Computed values

cubic intermetallic Ir2MgGa (Fm-3m, No. 225) by rSCAN → cell volume per atom 14.1 Å3/atom
tetragonal intermetallic InZnGaAl2 (I4mm, No. 107) by DFT-PBEsol → cell volume per atom 18.8 Å3/atom